First-principles data

When TlPd2Li [I4/mmm] (at the r2SCAN equilibrium geometry) is calculated with HSE06 + Boltzmann transport with a constant mean free path (remark: the same calculation in r2SCAN missed its lab check; the mean Hall coefficient's sign depends on the scattering that is assumed; so anisotropic that a polycrystal's value can lie far from the mean), the ordinary RH at 295 K (H ∥ a, low-field limit, negative if electron-like) is -0.913 ×10⁻¹⁰ m³/C, the low-field ordinary Hall coeff. (295 K, B ∥ c, n-type negative) is 1.85 ×10⁻¹⁰ m³/C and the ordinary Hall coefficient R0 in the weak-field limit at 295 K, averaged over directions (negative for electron-like carriers) is 0.007 ×10⁻¹⁰ m³/C.
We ran LAK + Boltzmann transport with a constant mean free path on Nb2Te3 [C2/m] (r2SCAN structure, axes b < c < a) (remark: the same calculation in r2SCAN missed its lab check; without dispersion, so weakly bound layers or chains may lie too far apart; the mean Hall coefficient's sign depends on the scattering that is assumed; so anisotropic that a polycrystal's value can lie far from the mean) and found that its ordinary Hall coefficient R0 in the weak-field limit at 295 K, averaged over directions (negative for electron-like carriers) is 2.76 ×10⁻¹⁰ m³/C.
We ran LAK + Boltzmann transport with a constant mean free path on Al2Ru2LaB [P4/mmm] (at the r2SCAN equilibrium geometry) (remark: the same calculation in r2SCAN missed its lab check) and found that its ordinary RH at 295 K (H ∥ a, low-field limit, negative if electron-like) is 8.31 ×10⁻¹⁰ m³/C, its low-field ordinary Hall coeff. (295 K, B ∥ c, n-type negative) is 1.65 ×10⁻¹⁰ m³/C and its ordinary Hall coefficient R0 in the weak-field limit at 295 K, averaged over directions (negative for electron-like carriers) is 6.09 ×10⁻¹⁰ m³/C.
When Zr5Sb3As [P6_3/mcm] (at the r2SCAN equilibrium geometry) is calculated with LAK + Boltzmann transport with a constant relaxation time (remark: the same calculation in r2SCAN missed its lab check on Hall coefficients for a constant mean free path; a component's sign depends on the scattering that is assumed), the ordinary RH at 295 K (H ∥ a, low-field limit, negative if electron-like) is -6.46 ×10⁻¹⁰ m³/C, the low-field ordinary Hall coeff. (295 K, B ∥ c, n-type negative) is -0.701 ×10⁻¹⁰ m³/C and the ordinary Hall coefficient R0 in the weak-field limit at 295 K, averaged over directions (negative for electron-like carriers) is -4.54 ×10⁻¹⁰ m³/C.
When Rh5Ti3 [Pbam] (at the r2SCAN equilibrium geometry, lattice constants ordered c < a < b) is calculated with LAK + Boltzmann transport with a constant relaxation time (remark: the same calculation in r2SCAN missed its lab check on Hall coefficients for a constant mean free path), the ordinary RH at 295 K (H ∥ a, low-field limit, negative if electron-like) is 4.68 ×10⁻¹⁰ m³/C, the ordinary RH at 295 K (H ∥ b, low-field limit, negative if electron-like) is 1.85 ×10⁻¹⁰ m³/C, the low-field ordinary Hall coeff. (295 K, B ∥ c, n-type negative) is 6.74 ×10⁻¹⁰ m³/C and the ordinary Hall coefficient R0 in the weak-field limit at 295 K, averaged over directions (negative for electron-like carriers) is 4.43 ×10⁻¹⁰ m³/C.
We ran r2SCAN + Boltzmann transport with a constant relaxation time on Hf3Si2 [P4/mbm] (at the r2SCAN equilibrium geometry) (remark: this method missed its lab check on Hall coefficients for a constant mean free path; a component's sign depends on the scattering that is assumed) and found that its ordinary RH at 295 K (H ∥ a, low-field limit, negative if electron-like) is -0.585 ×10⁻¹⁰ m³/C, its low-field ordinary Hall coeff. (295 K, B ∥ c, n-type negative) is 2.45 ×10⁻¹⁰ m³/C and its ordinary Hall coefficient R0 in the weak-field limit at 295 K, averaged over directions (negative for electron-like carriers) is 0.427 ×10⁻¹⁰ m³/C.
We ran HSE06 + Boltzmann transport with a constant mean free path on CuZrGeAs [P4/nmm] (at the r2SCAN equilibrium geometry) (remark: the same calculation in r2SCAN missed its lab check; a component's sign depends on the scattering that is assumed; so anisotropic that a polycrystal's value can lie far from the mean) and found that its ordinary RH at 295 K (H ∥ a, low-field limit, negative if electron-like) is -19.3 ×10⁻¹⁰ m³/C, its low-field ordinary Hall coeff. (295 K, B ∥ c, n-type negative) is -0.091 ×10⁻¹⁰ m³/C and its ordinary Hall coefficient R0 in the weak-field limit at 295 K, averaged over directions (negative for electron-like carriers) is -12.9 ×10⁻¹⁰ m³/C.
We ran PBEsol + Boltzmann transport with a constant mean free path on Au2Sc [I4/mmm] (at the r2SCAN equilibrium geometry) (remark: the same calculation in r2SCAN missed its lab check; the mean Hall coefficient's sign depends on the scattering that is assumed) and found that its ordinary RH at 295 K (H ∥ a, low-field limit, negative if electron-like) is -1.27 ×10⁻¹⁰ m³/C, its low-field ordinary Hall coeff. (295 K, B ∥ c, n-type negative) is 3.17 ×10⁻¹⁰ m³/C and its ordinary Hall coefficient R0 in the weak-field limit at 295 K, averaged over directions (negative for electron-like carriers) is 0.208 ×10⁻¹⁰ m³/C.
When GaPt3 [I4/mcm] (at the r2SCAN equilibrium geometry) is calculated with LAK + Boltzmann transport with a constant mean free path (remark: the same calculation in r2SCAN missed its lab check; the lattice has imaginary phonons at 295 K in one or more functionals; the mean Hall coefficient's sign depends on the scattering that is assumed), the ordinary RH at 295 K (H ∥ a, low-field limit, negative if electron-like) is -0.780 ×10⁻¹⁰ m³/C, the low-field ordinary Hall coeff. (295 K, B ∥ c, n-type negative) is 0.043 ×10⁻¹⁰ m³/C and the ordinary Hall coefficient R0 in the weak-field limit at 295 K, averaged over directions (negative for electron-like carriers) is -0.506 ×10⁻¹⁰ m³/C.
When Ca2Ni12As7 [P-6] (r2SCAN structure) is calculated with HSE06 + Boltzmann transport with a constant mean free path (remark: the same calculation in r2SCAN missed its lab check; the mean Hall coefficient's sign depends on the scattering that is assumed; so anisotropic that a polycrystal's value can lie far from the mean), the ordinary RH at 295 K (H ∥ a, low-field limit, negative if electron-like) is 0.040 ×10⁻¹⁰ m³/C, the low-field ordinary Hall coeff. (295 K, B ∥ c, n-type negative) is -3.08 ×10⁻¹⁰ m³/C and the ordinary Hall coefficient R0 in the weak-field limit at 295 K, averaged over directions (negative for electron-like carriers) is -1.00 ×10⁻¹⁰ m³/C.
When Pd3Pb2Se2 [R-3m] (r2SCAN structure) is calculated with HSE06 + Boltzmann transport with a constant relaxation time (remark: the same calculation in r2SCAN missed its lab check on Hall coefficients for a constant mean free path; the mean Hall coefficient's sign depends on the scattering that is assumed), the ordinary RH at 295 K (H ∥ a, low-field limit, negative if electron-like) is -24.0 ×10⁻¹⁰ m³/C, the low-field ordinary Hall coeff. (295 K, B ∥ c, n-type negative) is 2.77 ×10⁻¹⁰ m³/C and the ordinary Hall coefficient R0 in the weak-field limit at 295 K, averaged over directions (negative for electron-like carriers) is -15.1 ×10⁻¹⁰ m³/C.
We ran LAK + Boltzmann transport with a constant mean free path on YAgPb [P-62m] (r2SCAN structure) (remark: the same calculation in r2SCAN missed its lab check; so anisotropic that a polycrystal's value can lie far from the mean) and found that its ordinary RH at 295 K (H ∥ a, low-field limit, negative if electron-like) is -53.1 ×10⁻¹⁰ m³/C, its low-field ordinary Hall coeff. (295 K, B ∥ c, n-type negative) is 114 ×10⁻¹⁰ m³/C and its ordinary Hall coefficient R0 in the weak-field limit at 295 K, averaged over directions (negative for electron-like carriers) is 2.63 ×10⁻¹⁰ m³/C.
We ran r2SCAN with spin–orbit coupling + Boltzmann transport with a constant mean free path on L21 GaZrNi2 (at the r2SCAN equilibrium geometry) (remark: the same calculation in r2SCAN missed its lab check; the lattice has imaginary phonons at 295 K in one or more functionals; the mean Hall coefficient's sign depends on the scattering that is assumed) and found that its initial slope dρ_H/dB of the ordinary Hall resistivity at 295 K (negative if electron-like) is -0.205 ×10⁻¹⁰ m³/C.
We ran r2SCAN + Boltzmann transport with a constant mean free path on A15 RhNb3 (at the r2SCAN equilibrium geometry) (remark: this method missed its lab check; the bands' parts of the mean Hall coefficient nearly cancel, so unequal scattering could change even its sign) and found that its initial slope dρ_H/dB of the ordinary Hall resistivity at 295 K (negative if electron-like) is 0.607 ×10⁻¹⁰ m³/C.
When L21 InAg2Y (at the r2SCAN equilibrium geometry) is calculated with r2SCAN + Boltzmann transport with a constant mean free path (remark: this method missed its lab check; the mean Hall coefficient's sign depends on the scattering that is assumed; the bands' parts of the mean Hall coefficient nearly cancel, so unequal scattering could change even its sign), the initial slope dρ_H/dB of the ordinary Hall resistivity at 295 K (negative if electron-like) is 0.855 ×10⁻¹⁰ m³/C.
We ran PBEsol + Boltzmann transport with a constant mean free path on Zn2Lu [Imma] (relaxed using the r2SCAN functional, a the shortest axis and c the longest) (remark: the same calculation in r2SCAN missed its lab check) and found that its ordinary RH at 295 K (H ∥ a, low-field limit, negative if electron-like) is -2.37 ×10⁻¹⁰ m³/C, its ordinary RH at 295 K (H ∥ b, low-field limit, negative if electron-like) is 2.86 ×10⁻¹⁰ m³/C, its low-field ordinary Hall coeff. (295 K, B ∥ c, n-type negative) is 1.44 ×10⁻¹⁰ m³/C and its ordinary Hall coefficient R0 in the weak-field limit at 295 K, averaged over directions (negative for electron-like carriers) is 0.643 ×10⁻¹⁰ m³/C.
When B32 lithium aluminide is calculated with RPBE + Boltzmann transport with electron-phonon scattering (remark: the same calculation in r2SCAN missed its lab check on Hall coefficients for a constant mean free path), the initial slope dρ_H/dB of the ordinary Hall resistivity at 295 K (negative if electron-like) is 16.8 ×10⁻¹⁰ m³/C and the 295 K carrier Hall mobility (phonon scattering only) is 47 cm²/Vs.
When AlB2-type ZrB2 [P6/mmm] (r2SCAN structure) is calculated with HSE06 + Boltzmann transport with a constant mean free path (remark: the same calculation in r2SCAN missed its lab check), the ordinary RH at 295 K (H ∥ a, low-field limit, negative if electron-like) is -18.1 ×10⁻¹⁰ m³/C, the low-field ordinary Hall coeff. (295 K, B ∥ c, n-type negative) is -11.6 ×10⁻¹⁰ m³/C and the ordinary Hall coefficient R0 in the weak-field limit at 295 K, averaged over directions (negative for electron-like carriers) is -16.0 ×10⁻¹⁰ m³/C.
When HgPt5P [P4/mmm] (at the r2SCAN equilibrium geometry) is calculated with r2SCAN with spin–orbit coupling + Boltzmann transport with a constant mean free path (remark: the same calculation in r2SCAN missed its lab check; a component's sign depends on the scattering that is assumed), the ordinary RH at 295 K (H ∥ a, low-field limit, negative if electron-like) is 5.25 ×10⁻¹⁰ m³/C, the low-field ordinary Hall coeff. (295 K, B ∥ c, n-type negative) is 2.73 ×10⁻¹⁰ m³/C and the ordinary Hall coefficient R0 in the weak-field limit at 295 K, averaged over directions (negative for electron-like carriers) is 4.41 ×10⁻¹⁰ m³/C.
When NiAsSe [P2_13] (at the r2SCAN equilibrium geometry) is calculated with HSE06 + Boltzmann transport with a constant relaxation time (remark: the same calculation in r2SCAN missed its lab check on Hall coefficients for a constant mean free path; the mean Hall coefficient's sign depends on the scattering that is assumed), the initial slope dρ_H/dB of the ordinary Hall resistivity at 295 K (negative if electron-like) is -1.95 ×10⁻¹⁰ m³/C.
When Ir2Y5 [C2/c] (r²SCAN geometry, b < c < a setting) is calculated with r2SCAN with spin–orbit coupling + Boltzmann transport with a constant relaxation time (remark: the same calculation in r2SCAN missed its lab check on Hall coefficients for a constant mean free path; a component's sign depends on the scattering that is assumed), the ordinary Hall coefficient R0 in the weak-field limit at 295 K, averaged over directions (negative for electron-like carriers) is -3.79 ×10⁻¹⁰ m³/C.
When ZnZr2 [I4/mmm] (at the r2SCAN equilibrium geometry) is calculated with PBEsol + Boltzmann transport with a constant relaxation time (remark: the same calculation in r2SCAN missed its lab check on Hall coefficients for a constant mean free path; the lattice has imaginary phonons at 295 K in one or more functionals), the ordinary RH at 295 K (H ∥ a, low-field limit, negative if electron-like) is -1.18 ×10⁻¹⁰ m³/C, the low-field ordinary Hall coeff. (295 K, B ∥ c, n-type negative) is -1.90 ×10⁻¹⁰ m³/C and the ordinary Hall coefficient R0 in the weak-field limit at 295 K, averaged over directions (negative for electron-like carriers) is -1.42 ×10⁻¹⁰ m³/C.
When IrLaGe3 [I4mm] (at the r2SCAN equilibrium geometry) is calculated with r2SCAN + Boltzmann transport with a constant mean free path (remark: this method missed its lab check; the bands' parts of the mean Hall coefficient nearly cancel, so unequal scattering could change even its sign), the ordinary RH at 295 K (H ∥ a, low-field limit, negative if electron-like) is 1.97 ×10⁻¹⁰ m³/C, the low-field ordinary Hall coeff. (295 K, B ∥ c, n-type negative) is 0.917 ×10⁻¹⁰ m³/C and the ordinary Hall coefficient R0 in the weak-field limit at 295 K, averaged over directions (negative for electron-like carriers) is 1.62 ×10⁻¹⁰ m³/C.
When PuNi3-type Ir3Y (at the r2SCAN equilibrium geometry) is calculated with r2SCAN with spin–orbit coupling + Boltzmann transport with a constant relaxation time (remark: the same calculation in r2SCAN missed its lab check on Hall coefficients for a constant mean free path), the ordinary RH at 295 K (H ∥ a, low-field limit, negative if electron-like) is 5.71 ×10⁻¹⁰ m³/C, the low-field ordinary Hall coeff. (295 K, B ∥ c, n-type negative) is 3.00 ×10⁻¹⁰ m³/C and the ordinary Hall coefficient R0 in the weak-field limit at 295 K, averaged over directions (negative for electron-like carriers) is 4.81 ×10⁻¹⁰ m³/C.
When In3AgZr5 [P6_3/mcm] (at the r2SCAN equilibrium geometry) is calculated with HSE06 + Boltzmann transport with a constant relaxation time (remark: the same calculation in r2SCAN missed its lab check on Hall coefficients for a constant mean free path; a component's sign depends on the scattering that is assumed; so anisotropic that a polycrystal's value can lie far from the mean), the ordinary RH at 295 K (H ∥ a, low-field limit, negative if electron-like) is -1.50 ×10⁻¹⁰ m³/C, the low-field ordinary Hall coeff. (295 K, B ∥ c, n-type negative) is 9.75 ×10⁻¹⁰ m³/C and the ordinary Hall coefficient R0 in the weak-field limit at 295 K, averaged over directions (negative for electron-like carriers) is 2.25 ×10⁻¹⁰ m³/C.
When SnAgLu [P6_3mc] (at the r2SCAN equilibrium geometry) is calculated with HSE06 + Boltzmann transport with a constant mean free path (remark: the same calculation in r2SCAN missed its lab check; the mean Hall coefficient's sign depends on the scattering that is assumed; so anisotropic that a polycrystal's value can lie far from the mean), the ordinary RH at 295 K (H ∥ a, low-field limit, negative if electron-like) is -20.5 ×10⁻¹⁰ m³/C, the low-field ordinary Hall coeff. (295 K, B ∥ c, n-type negative) is -0.228 ×10⁻¹⁰ m³/C and the ordinary Hall coefficient R0 in the weak-field limit at 295 K, averaged over directions (negative for electron-like carriers) is -13.7 ×10⁻¹⁰ m³/C.
We ran HSE06 + Boltzmann transport with a constant mean free path on InCu2Lu2 [P4/mbm] (at the r2SCAN equilibrium geometry) (remark: the same calculation in r2SCAN missed its lab check; so anisotropic that a polycrystal's value can lie far from the mean) and found that its ordinary RH at 295 K (H ∥ a, low-field limit, negative if electron-like) is 1.81 ×10⁻¹⁰ m³/C, its low-field ordinary Hall coeff. (295 K, B ∥ c, n-type negative) is 0.439 ×10⁻¹⁰ m³/C and its ordinary Hall coefficient R0 in the weak-field limit at 295 K, averaged over directions (negative for electron-like carriers) is 1.35 ×10⁻¹⁰ m³/C.
We ran r2SCAN + Boltzmann transport with electron-phonon scattering on WRh3 [P63/mmc] (remark: this method missed its lab check on Hall coefficients for a constant mean free path) and found that its ordinary RH at 295 K (H ∥ a, low-field limit, negative if electron-like) is 4.70 ×10⁻¹⁰ m³/C, its low-field ordinary Hall coeff. (295 K, B ∥ c, n-type negative) is 9.90 ×10⁻¹⁰ m³/C, its ordinary Hall coefficient R0 in the weak-field limit at 295 K, averaged over directions (negative for electron-like carriers) is 6.43 ×10⁻¹⁰ m³/C and its phonon-limited Hall mobility at 295 K from direction-averaged transport coefficients is 30 cm²/Vs.
We ran PBEsol + Boltzmann transport with a constant relaxation time on SrCu2As2 [I4/mmm] (r2SCAN structure) (remark: the same calculation in r2SCAN missed its lab check on Hall coefficients for a constant mean free path) and found that its ordinary RH at 295 K (H ∥ a, low-field limit, negative if electron-like) is 5.59 ×10⁻¹⁰ m³/C, its low-field ordinary Hall coeff. (295 K, B ∥ c, n-type negative) is 1.85 ×10⁻¹⁰ m³/C and its ordinary Hall coefficient R0 in the weak-field limit at 295 K, averaged over directions (negative for electron-like carriers) is 4.34 ×10⁻¹⁰ m³/C.
We ran HSE06 + Boltzmann transport with a constant mean free path on Hg2Mg [I4/mmm] (at the r2SCAN equilibrium geometry) (remark: the same calculation in r2SCAN missed its lab check; a component's sign depends on the scattering that is assumed) and found that its ordinary RH at 295 K (H ∥ a, low-field limit, negative if electron-like) is 0.517 ×10⁻¹⁰ m³/C, its low-field ordinary Hall coeff. (295 K, B ∥ c, n-type negative) is -2.27 ×10⁻¹⁰ m³/C and its ordinary Hall coefficient R0 in the weak-field limit at 295 K, averaged over directions (negative for electron-like carriers) is -0.411 ×10⁻¹⁰ m³/C.
We ran PBEsol + Boltzmann transport with a constant relaxation time on SnPdLa [P-62m] (at the r2SCAN equilibrium geometry) (remark: the same calculation in r2SCAN missed its lab check on Hall coefficients for a constant mean free path; so anisotropic that a polycrystal's value can lie far from the mean) and found that its ordinary RH at 295 K (H ∥ a, low-field limit, negative if electron-like) is 5.55 ×10⁻¹⁰ m³/C, its low-field ordinary Hall coeff. (295 K, B ∥ c, n-type negative) is -25.8 ×10⁻¹⁰ m³/C and its ordinary Hall coefficient R0 in the weak-field limit at 295 K, averaged over directions (negative for electron-like carriers) is -4.89 ×10⁻¹⁰ m³/C.
When L10 PdZn [P4/mmm] (r2SCAN structure) is calculated with r2SCAN with spin–orbit coupling + Boltzmann transport with a constant relaxation time (remark: the same calculation in r2SCAN missed its lab check on Hall coefficients for a constant mean free path; the mean Hall coefficient's sign depends on the scattering that is assumed; so anisotropic that a polycrystal's value can lie far from the mean), the ordinary RH at 295 K (H ∥ a, low-field limit, negative if electron-like) is -0.186 ×10⁻¹⁰ m³/C, the low-field ordinary Hall coeff. (295 K, B ∥ c, n-type negative) is 1.22 ×10⁻¹⁰ m³/C and the ordinary Hall coefficient R0 in the weak-field limit at 295 K, averaged over directions (negative for electron-like carriers) is 0.282 ×10⁻¹⁰ m³/C.